Simulation summary

gaseous MoBr5, name: molybdenum pentabromide by ωB97M-V//ωB97X-D3(BJ) → Mo 4d share of the extra electron's orbital in the relaxed anion 64 %, Br 4p share of the extra electron's orbital in the relaxed anion 34 %, root-mean-square radius of the extra electron's orbital in the relaxed anion 1.8 Å
gaseous MoHF5, name: pentafluorohydridomolybdenum by ωB97M-V//ωB97X-D3(BJ) → Mo 4d share of the extra electron's orbital in the relaxed anion 69 %, F 2p share of the extra electron's orbital in the relaxed anion 26 %, share of the extra electron's orbital in the relaxed anion that lies outside the free atoms' occupied shells 6 %, root-mean-square radius of the extra electron's orbital in the relaxed anion 1.3 Å
gaseous MoO2MeCl, name: chloro(methyl)dioxomolybdenum by ωB97M-V//ωB97X-D3(BJ) → Mo 4d share of the extra electron's orbital in the relaxed anion 65 %, O 2p share of the extra electron's orbital in the relaxed anion 17 %, Cl 3p share of the extra electron's orbital in the relaxed anion 8 %, share of the extra electron's orbital in the relaxed anion that lies outside the free atoms' occupied shells 5 %, root-mean-square radius of the extra electron's orbital in the relaxed anion 1.6 Å
gaseous Mo(iPrCp)2H2, name: dihydridobis(isopropylcyclopentadienyl)molybdenum by ωB97M-V//ωB97X-D3(BJ) (remark: the ion is at best metastable) → Mo 4d share of the extra electron's orbital in the relaxed anion 64 %, C 2p share of the extra electron's orbital in the relaxed anion 33 %, root-mean-square radius of the extra electron's orbital in the relaxed anion 2.0 Å
gaseous MoOCl(NH2), name: amidochlorooxomolybdenum by ωB97M-V//ωB97X-D3(BJ) → Mo 4d share of the extra electron's orbital in the relaxed anion 68 %, Mo 5s share of the extra electron's orbital in the relaxed anion 26 %, root-mean-square radius of the extra electron's orbital in the relaxed anion 1.6 Å
gaseous MoMeCl, name: chloro(methyl)molybdenum by ωB97M-V//ωB97X-D3(BJ) → Mo 4d share of the extra electron's orbital in the relaxed anion 56 %, Mo 5s share of the extra electron's orbital in the relaxed anion 35 %, C 2p share of the extra electron's orbital in the relaxed anion 4 %, root-mean-square radius of the extra electron's orbital in the relaxed anion 1.7 Å
gaseous MoOClBr, name: bromochlorooxomolybdenum by ωB97M-V//ωB97X-D3(BJ) → Mo 4d share of the extra electron's orbital in the relaxed anion 76 %, Mo 5s share of the extra electron's orbital in the relaxed anion 19 %, root-mean-square radius of the extra electron's orbital in the relaxed anion 1.5 Å
gaseous MoOI2, name: diiodooxomolybdenum by ωB97M-V//ωB97X-D3(BJ) → Mo 4d share of the extra electron's orbital in the relaxed anion 79 %, Mo 5s share of the extra electron's orbital in the relaxed anion 15 %, root-mean-square radius of the extra electron's orbital in the relaxed anion 1.5 Å